DD-PBE0 on HSE06 geometries gives the Ti_Si-Si_C complex in 4H-SiC (4H polytype, charge +1, spin 1/2, on the quasi-cubic site of C and the quasi-cubic site of Si, about C3v symmetry, nucleus: Si with 4 C at 1.88 to 2.00 Å, 6.66 Å from the atom with the most spin) a net unpaired spin inside the atomic Voronoi polyhedron of 0.013 electrons.
DFT-HSE06 gives Ir_Al in sapphire (Al2O3) (charge -2, spin 1, about C3 symmetry, nucleus: Ir with 6 O at 2.13 to 2.32 Å, part of the defect and with the most spin) (remark: transition-metal guests' couplings missed their lab check; this charge is never the stable one; the orbital term is left out, and may be large; the isotropic part lacks core polarization; in a test radical the isotropic part was over 25% off the all-electron value) an anisotropic ¹⁹³Ir hyperfine constant b (A∥ = a + 2b) of -2.51 MHz.
DFT-r2SCAN gives an O atom (bonded to 2 In and 2 Zn; 2.86 Å from the defect) at interstitial H (charge -1; as a hydroxyl; nearest metals Zn at 2.4 Å, Zn at 2.5 Å, Zn at 2.8 Å, Zn at 2.8 Å and Zn at 2.8 Å) in amorphous In-Zn oxide (In:Zn = 1:1) (remark: not checked against measurements; a learned potential made the glass; it may ionize in a larger cell; metals trap two of the electrons, and in HSE06 such forms are almost never as stable as charge +1; without the cell's charged background, about 0.2 eV higher per unit of positive charge; with the core hole its sign may differ) an initial-state O 1s core-level shift (CLS) from the mean O binding energy in the defect-free film of 0.10 eV and an initial-state O 1s core-level binding energy shift relative to the same atom in the defect-free structure of -0.03 eV.
DFT-HSE06 gives the v_O-Y_Zr complex in zircon-type ZrSiO4 (charge 0, spin 1/2, about Cs symmetry, nucleus: O with 1 Si at 1.63 Å and 2 Zr at 2.13 to 2.32 Å, 3.31 Å from the atom with the most spin, mean of 2 alike) (remark: this charge is never the stable one; the sign means little, as η is near 1) a ¹⁷O NQCC of -2.94 MHz and an asymmetry parameter η of 0.92.